Crystal; Symmetry; Functional; V/N [Å^3/atom]
La2Mn2I; P-6m2; LAK; 27.7